According to LDA, an R-type H-MoTe$_{2}$ homobilayer with AbA BcB registry (P = 0.5 GPa along the layer normal, ABC notation starting at the bottom, uppercase for anion sites) (remark: not checked against measurements) has an energy of the valence band top measured from the vacuum level above of -5.020 eV and an E$_{CBM}$ − E$_{vac}$ (top side) of -4.127 eV.